First-principles data

crystal	system	method	remark	binding energy of the Mo 3d5/2 photoemission line (zero at the Fermi level, calibrated using one measured line) [eV]	Mo 3d5/2 binding energy shift relative to the substrate peak [eV]
pristine molybdenum (110) substrate	surface Mo atom (bonded to 10 Mo, and to W and Cl of the adsorbate; level with the adsorbate-free surface's top heavy atom) beside reacted WCl6 (split into Cl2W (on Mo) and 4 × Cl (on Mo)), θ = 0.89 nm⁻²	RPBE ΔSCF on r²SCAN+rVV10 geometries	its lab check passed, but had no case like this; other products may be lower	227.72	-0.17